DFT results

Formula, Method, Remark, "Substitution energy (Pd taken from solid Pd, Si returned to solid Si) [eV]", "Segregation energy (from the like site 6.1 Å deep, negative if this site is favored) [eV]"
Pd in place of one Si atom in the top plane of the Si-terminated CoSi2(111) surface, BEEF-vdW on rescaled rev-vdW-DF2 geometries, the same calculation in rev-vdW-DF2 missed its lab check on pure metals; the thin clean slab is slightly more stable with its upper planes slid, 0.83, -0.04